DFT results

orthorhombic SrZn2AlGe (Fmm2) was studied in vdW-DF3-opt2, where its mean atomic volume equals 20.1 A^3/atom.

orthorhombic Zr4AuCu (Cmmm) was studied in MACE-MPA-0 (machine-learned potential), where its lowest zone-center optical phonon frequency (negative if imaginary) equals 41.44 cm⁻¹.